{"compound": "Cd3Hg2S5", "space_group": "Imm2", "method": "PET-OMAD-S (machine-learned potential)", "bulk modulus B [GPa]": 60}
{"compound": "cubic FeRe7", "space_group": "Fm-3m, cubic", "method": "MACE-MPA-0 (machine-learned potential)", "bulk modulus B [GPa]": 304}
{"compound": "cubic CuIr3N", "space_group": "Pm-3m, cubic", "method": "PET-OMat-S (machine-learned potential)", "bulk modulus B [GPa]": 248}
{"compound": "monoclinic GeIrTe4", "space_group": "P2/m, monoclinic", "method": "r²SCAN+rVV10", "bulk modulus B [GPa]": 61}
{"compound": "orthorhombic CsF5FrMn", "space_group": "Pmmm, orthorhombic", "method": "PBEsol", "bulk modulus B [GPa]": 23}
{"compound": "LuNi2 Laves phase", "space_group": "Fd-3m, cubic", "system": "at the lattice parameters of PuNi2", "method": "PBEsol", "bulk modulus B [GPa]": 141}
{"compound": "tetragonal Al4CoPtRu2", "space_group": "P4mm, tetragonal", "method": "SevenNet-0 (machine-learned potential)", "bulk modulus B [GPa]": 197}
{"compound": "orthorhombic CrFe2MnZr2", "space_group": "Cmcm, orthorhombic", "method": "PET-OMat-S (machine-learned potential)", "bulk modulus B [GPa]": 109}
{"compound": "cubic SiTi3", "space_group": "Fm-3m, cubic", "method": "MACE-MPA-0 (machine-learned potential)", "bulk modulus B [GPa]": 172}
{"compound": "orthorhombic FeTi5", "space_group": "Cmmm, orthorhombic", "method": "PET-OMat-S (machine-learned potential)", "bulk modulus B [GPa]": 120}
{"compound": "trigonal BeHg2Se2Te", "space_group": "P3m1, trigonal", "method": "PBEsol", "bulk modulus B [GPa]": 53}
{"compound": "orthorhombic Cu3Hg4Pt", "space_group": "Pmmm, orthorhombic", "method": "PBEsol", "bulk modulus B [GPa]": 132}
{"compound": "cubic radium oxide (RaO)", "space_group": "F-43m, cubic", "method": "GAM", "bulk modulus B [GPa]": 42}
{"compound": "orthorhombic AgLiSc2", "space_group": "Cmcm, orthorhombic", "method": "PET-OMat-S (machine-learned potential)", "bulk modulus B [GPa]": 56}
{"compound": "tetragonal Ag4PtSc5", "space_group": "P4/mmm, tetragonal", "method": "r²SCAN", "bulk modulus B [GPa]": 98}
{"compound": "hexagonal C2Cr4GaNi", "space_group": "P-6m2, hexagonal", "method": "SevenNet-0 (machine-learned potential)", "bulk modulus B [GPa]": 163}
{"compound": "Cu2AlGaO4", "space_group": "R-3m", "method": "HSE06", "bulk modulus B [GPa]": 176}
{"compound": "orthorhombic C4NbTa3", "space_group": "Fmm2, orthorhombic", "method": "PET-OMat-S (machine-learned potential)", "bulk modulus B [GPa]": 272}
{"compound": "monoclinic LaSi8Zr7", "space_group": "Cm, monoclinic", "method": "PET-OMAD-S (machine-learned potential)", "bulk modulus B [GPa]": 126}
{"compound": "Sr2Cu2GaGe3", "space_group": "Amm2", "method": "PET-OMAD-S (machine-learned potential)", "bulk modulus B [GPa]": 60}
{"compound": "TiCoCuAl", "space_group": "F-43m", "method": "PET-OMat-S (machine-learned potential)", "bulk modulus B [GPa]": 155}
{"compound": "cubic CaZn", "space_group": "Pm-3m, cubic", "method": "PBEsol", "bulk modulus B [GPa]": 38}
{"compound": "tetragonal AgLiNi4Zr4", "space_group": "P4/mbm, tetragonal", "method": "PET-OMat-S (machine-learned potential)", "bulk modulus B [GPa]": 114}
{"compound": "hexagonal Cu6HfY2", "space_group": "P6/mmm, hexagonal", "method": "PBEsol", "bulk modulus B [GPa]": 102}
{"compound": "trigonal Cs2F6LiRh", "space_group": "P-3m1, trigonal", "method": "PET-MAD-S 1.6 (machine-learned potential)", "bulk modulus B [GPa]": 27}
{"compound": "rhombohedral As7B3Ga4", "space_group": "R3m, rhombohedral", "method": "PET-OMAD-S+D3(BJ) (machine-learned potential)", "bulk modulus B [GPa]": 87}
{"compound": "La4PTe2Se", "space_group": "P2/m", "method": "r²SCAN", "bulk modulus B [GPa]": 64}
{"compound": "monoclinic Co2Fe5Ni5", "space_group": "C2/m, monoclinic", "method": "EAM (force field)", "bulk modulus B [GPa]": 146}
{"compound": "trigonal Co2FePd", "space_group": "P3m1, trigonal", "method": "PET-OMat-S (machine-learned potential)", "bulk modulus B [GPa]": 144}
{"compound": "monoclinic AgPd", "space_group": "P21/m, monoclinic", "system": "at the lattice parameters of AuAg", "method": "EAM (force field)", "bulk modulus B [GPa]": 89}
{"compound": "tetragonal Al4GaP5", "space_group": "I-4m2, tetragonal", "system": "at the lattice parameters of GaAl4As5", "method": "PBEsol", "bulk modulus B [GPa]": 51}
{"compound": "cubic Sc4SnTe3", "space_group": "Pm-3m, cubic", "system": "at the lattice parameters of Sc4GeTe3", "method": "MACE-MPA-0 (machine-learned potential)", "bulk modulus B [GPa]": 70}